[rVV10] Sn3Br2I4 in P-3m1: computed largest energy gap near the Fermi level = 1.524 eV, computed energy gap between occupied and unoccupied states = 1.524 eV
[LDA] Ag1 In1 Se3 Sn1 in Cmcm, (110) slab, 11.3 Å thick film: computed E_gap = 0.44 eV
[PBEsol] O5 Sc2 Ti1 in Cmcm, (001) slab, 15.0 Å thick film: computed lowest direct band-gap energy E_dir = 3.296 eV
[LAK] B27 TiSi: density of states within about 0.4 eV of the Fermi energy = 0.354 states/eV per atom